V₂Pt₃Zn (space group P4/mmm)
functional: PBEsol+SOC
remark: doubtful: it includes the strain energy of another functional's geometry
E_form: -0.56 eV atom⁻¹

β-SrCN2 (space group R-3m)
functional: r²SCAN
E_form: -1.04 eV atom⁻¹
measured: SrCN2 (phase not stated): formation enthalpy -72.5 kcal/mol (298 K)

Ba₂ScSbO₆ (space group Fm3̄m)
functional: LDA
E_form: -3.07 eV atom⁻¹

MgZrRuCu (space group P4mm)
functional: r²SCAN
E_form: -0.24 eV atom⁻¹

AuCuGa₂Te₄ (space group I4̄2m)
functional: PET-OMAD-S+D3(BJ) (machine-learned potential)
E_form: -0.09 eV atom⁻¹

ScBC (space group P63/mmc)
functional: PBEsol
E_form: -0.72 eV atom⁻¹

Pd₉In₂Sn (space group P3̄m1)
functional: LDA
remark: doubtful: it includes the strain energy of another functional's geometry
E_form: -0.46 eV atom⁻¹

In2GaAlSb4 (space group Pm)
functional: HSE06
E_form: -0.23 eV atom⁻¹

LaTiAu₂Ga (space group I4̄m2)
functional: MS-PBEl
E_form: -0.68 eV atom⁻¹

Na₂Li₂TiO₄ (space group C2/m)
functional: LDA
E_form: -2.59 eV atom⁻¹

CdIn₂PbO₆ (space group R3)
functional: r2SCAN+rVV10
E_form: -1.53 eV atom⁻¹

TaWRu4 (space group Cmmm)
functional: PET-OMat-S (machine-learned potential)
E_form: 0.10 eV atom⁻¹

LaSe₂Cl₂ (space group C2/m)
functional: r2SCAN+D3(BJ)
E_form: -1.78 eV atom⁻¹

YCuBC (space group P4/nmm)
functional: optB88-vdW
E_form: -0.47 eV atom⁻¹

Rh₂PdSn (space group I4/mmm)
functional: LDA
E_form: -0.30 eV atom⁻¹

Mn₂AlSi (space group I4mm)
functional: r²SCAN
E_form: -0.04 eV atom⁻¹

Sc₂O (space group P6₃mc)
functional: r²SCAN
E_form: -2.09 eV atom⁻¹

quartz (SiO₂) (space group P3₂21)
functional: LDA
E_form: -3.15 eV atom⁻¹
measured: formation enthalpy -910.7 kJ/mol (low quartz (α), 298 K)

BaLaPd₂P₂ (space group P3̄m1)
functional: LDA
E_form: -1.19 eV atom⁻¹

MgLaScCd (space group F-43m)
functional: PBEsol
E_form: -0.16 eV atom⁻¹

CoZn₂ (space group P3̄m1)
functional: PET-OMat-S (machine-learned potential)
E_form: 0.04 eV atom⁻¹

Cu₂HgIn₂S₅ (space group Cm)
functional: PET-OMAD-S (machine-learned potential)
E_form: -0.44 eV atom⁻¹

Mo₂C (space group R3̄m)
functional: LDA
E_form: -0.13 eV atom⁻¹
measured: Mo2C (phase not stated): formation enthalpy -11 kcal/mol (298 K, combustion calorimetry)

MgLiAgTiSe₄ (space group I4̄)
functional: PBEsol
E_form: -0.89 eV atom⁻¹